{"formula": "Si dangling bond (backed by three Si) with N in place of the Si near the interface of SiO2 on Si0.75Ge0.25(001) strained to Si", "case": "0.8 Å into the Si0.75Ge0.25 from interface 2", "xc": "HISS", "remark": "one site in one model; shallow levels aren't counted", "stable charge across the gap of Si0.75Ge0.25 [e]": 0.00}